Computed values

## L12 FePd3 (Pm-3m, #221), Pt_{Fe} center, substituted fraction x = 1/8
DFT (LDA) results
remark: doubtful: it includes the strain energy of another functional's geometry
substitution energy: -0.12 eV

## intermetallic NbRh2Al3 (P4/mmm, #123), Hg_{Al} center (8-fold site), substituted fraction x = 1/12
DFT-r2SCAN results
remark: doubtful
substitution energy: 3.21 eV